Computed values

A neutral Fe vacancy (next to 4 Fe, 6 Ni and 2 Pt) in Fe6PtNi5 (Cmmm) (36-atom cell) was studied in r2SCAN, where its electronic density of states near the Fermi level (within about 0.4 eV) equals 0.627 states/eV per atom, its spin polarisation of the electronic states near the Fermi level equals -55.64 %, its cell spin magnetic moment equals 61.08 μB and its maximum local spin moment equals 3.143 μB.

In substituting for Cd (site 4 of 6) in Cd6HgS4Se3 (R3m) (1 in 18) was studied in MACE-MPA-0 (machine-learned potential), where its substitutional energy equals 0.4 eV.

Within r2SCAN, the (110) facet of CuAlGe (copper aluminum germanide) (F-43m) (4.1 Å film) is found to have an electronic density of states near the Fermi level (within about 0.2 eV) of 0.251 states/eV per atom.

Mg2Sc2Pt3 (R-3m) was studied in PBEsol, where its ΔEf equals -1.0 eV per atom.

Hg4Cd3STe6 (P1) was studied in r2SCAN, where its a equals 4.585 Å, its unit cell dimension b equals 7.927 Å and its cell length c equals 13.66 Å.

V_Cl^{×} (next to 5 Li) in Li5CrCl8 (lithium chromium chloride) (Cmmm) (28-atom cell, from the pure elements) was studied in PBEsol, where its ΔEf equals 2.9 eV.

the Hf-Zr-Mo-Zn compound HfZrMoZn (P4mm) was studied in PBEsol, where its ΔEf equals -0.2 eV per atom.

The (010) facet of Zn4HgS2Te3 (Cm) (8.3 Å film) was studied in HSE06, where its calculated minimum direct band gap equals 2.451 eV.

Within r2SCAN+D3(BJ)-ATM, Au_P^{×} in Ba6PtAu2P (barium platinum gold phosphide) (R3) (40-atom cell, from the pure elements) is found to have a ΔEf of 0.8 eV.

Within r2SCAN+D3(BJ), Ta_Hf^{×} in TaHfSSe3 (P3m1) (24-atom cell, from the pure elements) is found to have a ΔEf of 1.8 eV.

The (001) surface of WCr (P4/nmm) (12.0 Å film) was studied in PBEsol, where its WF equals 4.4 eV.

Within PBEsol, V_B^{×} in MgRh2PtB (magnesium rhodium platinum boride) (P4/mmm) (30-atom cell) is found to have an electronic density of states near the Fermi level (within about 0.4 eV) of 0.796 states/eV per atom.

V_N^{×} (4-fold site) in Sr3Li4Ge2N6 (C2/m) (45-atom cell) was studied in LDA, where its cell spin magnetic moment equals 0.964 μB.

Within PET-OMat-S (machine-learned potential), Zr3Ni4Si2 (P-62m) is found to have a Voigt–Reuss–Hill shear modulus of 76.54 GPa, an E_Hill of 197.7 GPa, a C11 of 239.3 GPa, a C12 of 95.41 GPa, a C13 of 130.6 GPa and a C33 of 236.3 GPa.

Within LAK, Ti6AlAs2 (P31m) is found to have an electronic density of states near the Fermi level (within about 0.4 eV) of 0.506 states/eV per atom.

Within PBEsol, Zr_Ti^{×} in ZrTi3N (zirconium titanium nitride) (Pm-3m) (40-atom cell, from the pure elements) is found to have a ΔEf of 0.2 eV.